Computed values

HSE predicts that SnZn₂Cs₄GeTe₈ [P-1, triclinic] has a calculated least direct gap of 1.23 eV and a calculated band gap with spin-orbit coupling of 1.09 eV.